[HSE06 ΔSCF on r2SCAN+rVV10 geometries] α-cristobalite SiO2(101) with 4.9 single silanols per nm², C atom (in C4H10Al; bonded to 3 H and C; 1.5 Å above the adsorbate-free surface's top heavy atom) of the adsorbed product of the step O-H* + AlEt3 → O-AlEt2* + C2H6, coverage 0.61 per nm² (remark: not checked against measurements; the product may have lower forms): core-level C 1s binding-energy shift (relative to C bonded to 3 H and C in gaseous AlEt3) = -0.88 eV